## ZrTiCa2O6 (P4/mmm, tetragonal), P = 2 GPa
r2SCAN results
remark: doubtful
harmonic average of the effective mass of holes over crystal directions: 1.316 m_0

## SnTiSrBaO6 (Pmmm, orthorhombic), (100) plane strained biaxially by -1.2%
LDA results
harmonic average of the effective mass of holes over crystal directions: 1.028 m_0
energy difference ΔE with respect to the unstrained lattice: 4.778 meV atom⁻¹
average in-plane stress (tensile positive): -4.866 GPa

## In2SeS, 2D sheet, +1.5% in-plane biaxial strain
PBE results
harmonic average of the effective mass of holes over crystal directions: 3.750 m_0
energy difference ΔE with respect to the unstrained lattice: 3.312 meV atom⁻¹
average in-plane stress (tensile positive): 0.956 N/m

## TiSnPb2O6 (R3m, rhombohedral)
PBEsol results
harmonic average of the effective mass of holes over crystal directions: 0.748 m_0
energy relative to the P4/mmm phase: -23.81 meV atom⁻¹

## palladium diphosphide (C2/c, monoclinic), ε_biax = +1.5% in the (001) plane, all other strains zero
PBE results
harmonic average of the effective mass of holes over crystal directions: 0.809 m_0

## Zn2SSe (Cm, monoclinic)
PBEsol results
harmonic average of the effective mass of holes over crystal directions: 0.363 m_0

## Ge3C5 (P-43m, cubic)
PBEsol results
harmonic average of the effective mass of holes over crystal directions: 0.541 m_0
VRH shear modulus G: 182.4 GPa
Young's modulus (Voigt–Reuss–Hill average): 429.4 GPa
single-crystal elastic constant C11: 405.4 GPa
single-crystal elastic constant C12: 129.3 GPa

## Zr2Hf3S10 (C2/m, monoclinic), +2% [010] uniaxial strain
PBE results
harmonic average of the effective mass of holes over crystal directions: 0.686 m_0

## SnWO5 (Pm), +0.75% biaxial strain in the (010) plane
r2SCAN results
remark: doubtful
harmonic average of the effective mass of holes over crystal directions: 2.053 m_0

## NbTaNa2O6 (R3, rhombohedral)
revPBE results
remark: doubtful
harmonic average of the effective mass of holes over crystal directions: 4.445 m_0

## α-silver orthovanadate, (001) plane strained biaxially by +3%
PBE results
harmonic average of the effective mass of holes over crystal directions: 1.288 m_0
energy difference ΔE with respect to the unstrained lattice: 4.473 meV atom⁻¹
average in-plane stress (tensile positive): 1.561 GPa

## zinc-blende aluminum phosphide
PBE+D4 results
harmonic average of the effective mass of holes over crystal directions: 0.355 m_0

## Al4GaInN6 (Cm, monoclinic)
revPBE results
remark: doubtful
harmonic average of the effective mass of holes over crystal directions: 0.902 m_0

## AlGaN2 (Pmc21, orthorhombic), -1% [010] uniaxial strain
PBEsol results
harmonic average of the effective mass of holes over crystal directions: 0.604 m_0
energy difference ΔE with respect to the unstrained lattice: 1.024 meV atom⁻¹
uniaxial normal stress (compression negative): -2.968 GPa

## Sn3Zn2O8 (C2/m, monoclinic)
PBE+D3(BJ) results
remark: doubtful
harmonic average of the effective mass of holes over crystal directions: 5.056 m_0

## Mg3CdSTe3 (Pmm2, orthorhombic)
PBE results
harmonic average of the effective mass of holes over crystal directions: 0.562 m_0

## Sc3LuLa4O12 (P-1, triclinic), +2% [001] uniaxial strain
PBEsol results
remark: doubtful
harmonic average of the effective mass of holes over crystal directions: 1.104 m_0

## bismuth trifluoride (Pnma, orthorhombic)
PBEsol results
remark: doubtful
harmonic average of the effective mass of holes over crystal directions: 2.721 m_0

## GeSiO4 (P-6m2, hexagonal), fixed HfSiO4 cell
r2SCAN results
remark: doubtful
harmonic average of the effective mass of holes over crystal directions: 2.092 m_0

## 3C-SiC (F-43m), +3% uniaxial strain along [110], other dimensions held
vdW-DF-cx results
harmonic average of the effective mass of holes over crystal directions: 0.500 m_0
energy difference ΔE with respect to the unstrained lattice: 14.07 meV atom⁻¹
uniaxial normal stress (compression negative): 13.81 GPa
experiment: unstrained SiC (3C, F-43m): hole mass = 0.45 m_e

## SnPbO2, 2D sheet, +0.8% in-plane biaxial strain
LDA results
harmonic average of the effective mass of holes over crystal directions: 3.734 m_0

## AlYN2 (P3m1, trigonal), (0001) plane strained biaxially by -2.4%
PBE results
harmonic average of the effective mass of holes over crystal directions: 1.228 m_0

## Cu2Al2Se3Te (C2), +1.6% uniaxial strain along [100], other dimensions held
PBEsol results
harmonic average of the effective mass of holes over crystal directions: 0.303 m_0

## lead bromide (P42/mnm, tetragonal), ε_biax = +1% in the (001) plane, all other strains zero
PBEsol results
harmonic average of the effective mass of holes over crystal directions: 0.970 m_0
energy difference ΔE with respect to the unstrained lattice: 1.291 meV atom⁻¹
average in-plane stress (tensile positive): 0.589 GPa